B₆C (Cmcm, orthorhombic) was studied in rev-vdW-DF2 (remark: not checked against measurements), where its harmonic formation free energy at 200 °C equals -0.042 eV atom⁻¹, its harmonic formation free energy at 300 °C equals -0.042 eV atom⁻¹ and its harmonic formation free energy at 400 °C equals -0.043 eV atom⁻¹.
H2 adsorbed on Cu2O(100) with 5.6 bridging OH per nm² (a model of copper's native oxide), carrying the product of Mo(CO)6 → Mo(CO)5* + CO (lateral cell area 1.43 nm², under 10 Pa of gas) was studied in transition-state theory on optB88-vdW//r²SCAN+rVV10 (remark: not checked against measurements), where its log10 θ_eq of the intact molecule at 250 °C, neglecting reactions equals -6.7.
the Tc–Cs pair (neutral atoms, isolated) (lowest electronic state identified) was studied in scalar-relativistic r²SCAN, where its highest occupied molecular orbital energy at a separation of 1.4 Å equals -4.27 eV, its highest occupied molecular orbital energy at a separation of 1.5 Å equals -4.11 eV, its highest occupied molecular orbital energy at a separation of 1.6 Å equals -3.90 eV, its highest occupied molecular orbital energy at a separation of 1.8 Å equals -3.97 eV, its highest occupied molecular orbital energy at a separation of 2 Å equals -3.65 eV and its highest occupied molecular orbital energy at a separation of 2.2 Å equals -3.01 eV.
Within PBE0-D3(BJ)/SMD//B3LYP-D4, Si-H bond cleavage in Si(GeH₃)F₂-H (a cluster model of SiGe) by F⁻ in aqueous solution (extra explicit waters: 3, etchant: 1 M, mechanism: associative) (remark: this method missed its lab check; the change with temperature is unreliable) is found to have a log10 of the pseudo-first-order Eyring rate constant per bond in s⁻¹ at 80 °C and 1 mol/L etchant of 1.3.
Within HSE06-D3//r²SCAN+rVV10, TiBr4 adsorbed on a free monolayer of MoS2 (coverage 0.72 per nm², intact) (remark: not checked against measurements) is found to have an E_ads (negative for stable adsorption) of -0.86 eV.
Within ωB97M-V//ωB97X-D3(BJ), the gas-phase dissociative ionization e⁻ + BiBr → Bi⁺ + Br + 2 e⁻ (remark: not checked against measurements; an atom's spin-orbit lowering may be too small) is found to have a thermodynamic threshold (T = 0 K) of 9.82 eV.
Within DFT (PBEsol), a lone Rh ad-atom directly on GaAs(110), with no layer in between (remark: the same calculation in r2SCAN+rVV10 missed its lab check on barriers; it lies within the top layers, so is no ordinary adatom) is found to have a ΔE_hop, easy direction of 1.010 eV and a hopping barrier in the direction with the second-lowest diffusion barrier of 2.138 eV.
An ordered monolayer of the alcohol C12H26O (R-OH → RO* + ½ H2, R = dodecyl) on bare Ru(0001) substrate (coverage 5.29 molecules nm⁻², 1 per surface cell) was studied in rev-vdW-DF2 (remark: not checked against measurements), where its energy of reaction per attached molecule starting from the unfunctionalised substrate and the gas (negative if downhill) equals -1.65 eV, its energy change per unit area on reaction of the gas with the uncoated surface (negative if energy is released) equals -8.7 eV/nm² and its bare-substrate work function equals 5.35 eV.
The reaction NH3(g) → NH2* + H* (dissociative adsorption) at two top atoms that surface each other across a trough (bare Si and bare Si) on otherwise H-passivated Si(110) surface (1.25 nm² surface cell) was studied in ωB97M-V//r²SCAN+rVV10 (remark: not checked against measurements), where its ΔE_ads before reaction (negative if bound) equals -1.87 eV and its E_rxn (product vs. separated reactants) equals -2.87 eV.
gaseous AlMe3(OH2) (name: aquatrimethylaluminium) was studied in ωB97M-V//ωB97X-D3(BJ) (remark: not checked against measurements; more diffuse functions might bind the anion more), where its adiabatic electron affinity (AEA) equals 0.09 eV and its anion VDE equals 0.17 eV.
Pt_Hf in HZO (HfZrO₄) (Pc, monoclinic) (total magnetic moment 0 μB for q = 0 and 1 μB for q = -1) was studied in DD-r²SCAN (remark: such values missed their lab check), where its E(q = 0, R_eq of q = -1) − E(q = 0, R_eq of q = 0) equals 1.60 eV, its Huang–Rhys factor for lattice relaxation after the charge-state change -1 → 0, evaluated in charge state 0 equals 41, its effective vibrational quantum ħΩ at charge 0 along the generalized coordinate Q between charge states 0 and -1 equals 35 meV, its E(q = -1, R_eq of q = 0) − E(q = -1, R_eq of q = -1) equals 1.90 eV, its Huang–Rhys factor for lattice relaxation after the charge-state change 0 → -1, evaluated in charge state -1 equals 62 and its effective vibrational quantum ħΩ at charge -1 along the generalized coordinate Q between charge states 0 and -1 equals 28 meV.
Within scalar-relativistic r²SCAN, the Mn–Tc pair (neutral atoms, isolated) (lowest state found, V(r)/(Z_1Z_2e²/4πε_0r)) (remark: not checked against measurements) is found to have a V(r)/[Z₁Z₂e²/(4πε₀r)] at a separation of 0.25 Å of 0.176, a V(r)/[Z₁Z₂e²/(4πε₀r)] at a separation of 0.3 Å of 0.138, a V(r)/[Z₁Z₂e²/(4πε₀r)] at a separation of 0.35 Å of 0.108, a V(r)/[Z₁Z₂e²/(4πε₀r)] at a separation of 0.4 Å of 0.0857, a V(r)/[Z₁Z₂e²/(4πε₀r)] at a separation of 0.45 Å of 0.0690 and a V(r)/[Z₁Z₂e²/(4πε₀r)] at a separation of 0.5 Å of 0.0561.